When NdCuPb (space group P6_3/mmc) is calculated with SevenNet-0 (machine-learned potential) (remark: not the ground state), the lowest zone-centre optic mode frequency (negative when imaginary) is -54.22 cm⁻¹. When C5H9NSe3S (space group P1) is calculated with MACE-MPA-0+D3(BJ) (machine-learned potential), the lowest zone-centre optic mode frequency (negative when imaginary) is 25.34 cm⁻¹. We ran hybrid DFT (HSE06) on Hf4NbN4 (space group I4/m) and found that its lowest zone-centre optic mode frequency (negative when imaginary) is 123.8 cm⁻¹. We ran SevenNet-l3i5 (machine-learned potential) on TiCo3Al5 (space group Imm2) (remark: doubtful: it relaxed to a cell whose proportions differ from the given one's by over 8%) and found that its lowest zone-centre optic mode frequency (negative when imaginary) is 87.98 cm⁻¹. When LaAgS (space group P4/nmm) is calculated with MACE-MPA-0 (machine-learned potential), the lowest zone-centre optic mode frequency (negative when imaginary) is 10.42 cm⁻¹. When WPb3S4Se4 (space group R3m) is calculated with SevenNet-l3i5 (machine-learned potential) (remark: doubtful: it relaxed to a cell whose proportions differ from the given one's by over 8%), the lowest zone-centre optic mode frequency (negative when imaginary) is -49.10 cm⁻¹. We ran DFT (r2SCAN) on Ti2HfIr2CoAl2 (space group P-4m2) and found that its lowest zone-centre optic mode frequency (negative when imaginary) is 85.77 cm⁻¹. We ran DFT (PBEsol) on CaLaMg (space group I4mm) and found that its lowest zone-centre optic mode frequency (negative when imaginary) is 106.4 cm⁻¹. We ran PET-OMAD-S (machine-learned potential) on In4PAs2Sb (space group I-4) and found that its lowest zone-centre optic mode frequency (negative when imaginary) is 49.29 cm⁻¹. When ordered GeS0.5Se0.5 (space group R3m) is calculated with DFT-LDA, the lowest zone-centre optic mode frequency (negative when imaginary) is 71.44 cm⁻¹. When Pt2NiCuAl6 (space group Amm2) is calculated with EAM (force field), the lowest zone-centre optic mode frequency (negative when imaginary) is -62.41 cm⁻¹. When Cu3Al3SiSe8 (space group P-4) is calculated with PET-MAD-S 1.6 (machine-learned potential), the lowest zone-centre optic mode frequency (negative when imaginary) is 55.45 cm⁻¹.